We ran DD-r²SCANH+SOC on SrYAuS3 (space group Cmcm) and found that its calculated band gap is 2.90 eV.
When Ba2Pb3SnS6 (space group C2) is calculated with HSE06, the volume is 28.8 Å³/atom.